[r2SCAN+rVV10] bare Rh(111), reaction MoO2Cl2 → MoO2Cl* + Cl* at a full inhibitor layer of aniline (bound by aniline → C6H6N* + ½ H2; 3.0 per nm²), less one molecule per cell,, 0.99 nm² cell (remark: r2SCAN+rVV10's magnetism here may be an artefact): Bader charge of the reacting Rh atom at the transition state = 0.09 e, Bader charge of the reacting Mo atom at the transition state = 2.18 e, Bader charge of the reacting Cl atom at the transition state = -0.51 e